Simulation summary

When tetragonal Y2TaIr4Ga3 (P-4m2) is calculated with r²SCAN, the calculated band gap is 0.0 eV.